At the r2SCAN with spin–orbit coupling level, Mn₂LaGeN in Cmcm, no. 63 shows a magnetic anisotropy constant K of 0.0026 MJ/m³ and an E_MCA of 0.0007 meV per magnetic atom.
At the HSE06 with a spin-orbit shift level, a PbI₂/Sb₂Te₂Se van der Waals heterostructure shows a computed band gap of Sb₂Te₂Se of 0.762 eV and a computed band gap of PbI₂ of 2.450 eV.
According to r2SCAN with spin–orbit coupling, Ga₄Ni₃MnY₂ in P4̄m2, no. 115 has a m_orb(Mn) for M ∥ c of 0.009 Bohr magnetons and a manganese orbital moment m_orb for S ∥ a of 0.014 Bohr magnetons.
At the HSE06 hybrid DFT level, the fluorine–nitrogen complex (F_{O}–N_{O}) in α-quartz SiO₂ (remark: shallow levels aren't counted) shows a maximum stable charge of 2 e.
According to r2SCAN meta-GGA, Pu₂PdBaS₄ in Cmcm, no. 63 has a principal EFG component Vzz at the Ba site of 5.91 ×10²¹ V/m², a magnitude of the Ba quadrupole coupling constant of 33.7 MHz and a highest pure quadrupole resonance frequency of barium of 17.3 MHz.
According to r2SCAN meta-GGA, Ba6MgZn in I4/mmm has a principal EFG component Vzz at the Mg site of 0.18 ×10²¹ V/m², a quadrupole asymmetry parameter for magnesium of 0.63, a magnitude of the Mg quadrupole coupling constant of 0.871 MHz, a highest pure quadrupole resonance frequency of magnesium of 0.245 MHz, a principal EFG component Vzz at the Zn site of 1.45 ×10²¹ V/m² and a quadrupole asymmetry parameter for zinc of 0.36.
According to r2SCAN with spin–orbit coupling, CrN in Cmcm has a magnetic anisotropy constant K of 0.064 MJ/m³ and an E_MCA of 0.0071 meV per magnetic atom.
According to r2SCAN meta-GGA, iridium-193 Mössbauer spectra of ZnIrMgSr in R3m, no. 160 has an Ir quadrupole splitting of 1.90 mm/s, a principal EFG component Vzz at the Ir site of 12.3 ×10²¹ V/m² and a quadrupole asymmetry parameter for iridium of 0.00.
At the r2SCAN meta-GGA level, B2 CoSc shows a Néel point of 288 K, a mean-field critical temperature of 430 K, a bandwidth of the spin-wave dispersion of 506 meV and a maximum magnon propagation speed of 83 km/s.
According to r2SCAN meta-GGA, amorphous Fe75B18Co7 (remark: a learned potential made the glass; the density missed its lab check) has an elastic modulus of 155.391 GPa.
According to r2SCAN with HSE06 band edges, a tungsten substitutional on tantalum in Ta₂Li₈O₉ in P1̄, no. 2 (site 2i at 0.24 0.13 0.64, in the growth that favours it most) has a defect formation energy E^f for a mid-gap Fermi level of -0.67 eV.
At the r2SCAN+U+rVV10 level, K3Ti2Br9 in P21 shows a Néel point of 1.7 K.
At the r2SCAN with spin–orbit coupling level, InAg₂GdO₄ in P3̄m1, no. 164 shows an orbital magnetic moment of gadolinium with spins along [−0.06 −0.13 1] of 0.018 Bohr magnetons and a gadolinium orbital moment m_orb for S ∥ a of 0.016 Bohr magnetons.
At the r2SCAN with spin–orbit coupling level, CrRu₂Sb in Fm3̄m, no. 225 shows an orbital magnetic moment of chromium with spins along [1 1 1̄] of 0.022 Bohr magnetons, an orbital magnetic moment of ruthenium with spins along [1 1̄ 0] of -0.001 Bohr magnetons and an orbital magnetic moment of chromium with spins along [1 1̄ 0] of 0.024 Bohr magnetons.
According to r2SCAN meta-GGA, BaSrFeO4 in Cmcm has a mean-field critical temperature of 748 K and a θCW of 746 K.
According to HSE06 with spin–orbit coupling, Bi₂CaSe₄ in R3̄m, no. 166 has a Seebeck coefficient Sc of the undoped material at 900 K of -86 uV/K.
At the r2SCAN meta-GGA level, AuPtSbO₆ in C2/c, no. 15 shows a bulk modulus B of 122 GPa.
At the HSE06 with spin–orbit coupling level, holes in AlCoLa₂O₆ in R3̄, no. 148 shows a Seebeck coefficient at 600 K and a carrier concentration of 1e+18 cm⁻³ of 864 uV/K, a Seebeck coefficient at 600 K and a carrier concentration of 1e+19 cm⁻³ of 665 uV/K, a Seebeck coefficient at 600 K and a carrier concentration of 1e+20 cm⁻³ of 467 uV/K and a Seebeck coefficient at 600 K and a carrier concentration of 1e+21 cm⁻³ of 270 uV/K.
At the r2SCAN meta-GGA level, Pu₃LiRb₄O₁₂ in Fmm2, no. 42 shows a computed band gap with SOC of 0.41 eV.
According to r2SCAN with spin–orbit coupling, Pd₉Nb₂Y in P4/mmm, no. 123 has a m_orb(Nb) for M ∥ c of -0.040 Bohr magnetons.
At the r2SCAN+rVV10 level, an Ag₃Sn (100)/TaN (101̄0) [P6̄2m] junction shows an ideal work of separation (W_sep) of 2.30 J m-2, a minimum atom–atom distance between film and substrate of 2.87 Å and a Φ(Ag₃Sn) − Φ(TaN) of -0.01 eV.
At the r2SCAN meta-GGA level, Cu4In3AlSe8 in P1 shows a m_pol (holes) of 0.72 m_0.
According to r2SCAN with spin–orbit coupling, Pd₉NiTa₂ in P4/mmm, no. 123 has a magnetic anisotropy constant K of -0.33 MJ/m³ and an E_MCA of -0.36 meV per magnetic atom.
At the HSE06 hybrid DFT level, V on Ge's site in Ag2BeGeSe4 in I-4 shows a (0/−) charge transition level above the VBM of 0.53 eV and a (0/−) charge transition level below the CBM of 1.17 eV.
At the r2SCAN+rVV10 level, HgKI₃ in Pna2₁, no. 33 shows a principal EFG component Vzz at the Hg site of 39.9 ×10²¹ V/m² and a quadrupole asymmetry parameter for mercury of 0.08.
According to r2SCAN+rVV10, a Zn₂PN₃ (100)/SiO₂ (101) [P4₁2₁2] junction has an ideal work of separation (W_sep) of 0.78 J m-2 and a dipole-induced potential shift at the interface of -0.37 eV.
At the r2SCAN+rVV10 level, IrBrCl₂ in C2/m, no. 12 shows a principal EFG component Vzz at the Ir site of 3.38 ×10²¹ V/m², a quadrupole asymmetry parameter for iridium of 0.42, a magnitude of the Ir quadrupole coupling constant of 66.6 MHz and a highest pure quadrupole resonance frequency of iridium of 34.3 MHz.
According to r2SCAN meta-GGA, Na₂HgHF₆ in Pnnm, no. 58 has a magnitude of the Hg quadrupole coupling constant of 229 MHz and a highest pure quadrupole resonance frequency of mercury of 116 MHz.
At the r2SCAN meta-GGA level, Al₉Pt₂Y₃ in Immm, no. 71 shows a principal EFG component Vzz at the Pt site of -6.84 ×10²¹ V/m² and a quadrupole asymmetry parameter for platinum of 0.19.
At the r2SCAN with HSE06 band edges level, a sulfur substitutional on oxygen in aragonite-type BaCO₃ (site 4c at 0.09 0.25 0.6, in the growth that favours it most) (remark: further charges may be stable) shows a defect formation energy of the +1 charge state for EF at the valence band edge of -0.41 eV and a defect formation energy of the 0 charge state for EF at the valence band edge of 0.85 eV.
At the r2SCAN with spin–orbit coupling level, VTi in P4/nmm, no. 129 shows a magnetic anisotropy constant K of 0.047 MJ/m³ and an E_MCA of 0.0094 meV per magnetic atom.
According to r2SCAN meta-GGA, Ga₂GeS in I4̄2d, no. 122 has a dimensionless Fröhlich hole–phonon coupling constant of 0.468, a hole polaron stabilization energy of 17 meV and a m_pol (holes) of 0.73 m_0.